{"formula": "PtNi4Cu4(100) slab", "sg": "I4/mmm, #139", "case": "11.4 Å film", "xc": "HSE06 hybrid DFT", "remark": "doubtful: it includes the strain energy of another functional's geometry", "surface energy [J/m²]": 2.08}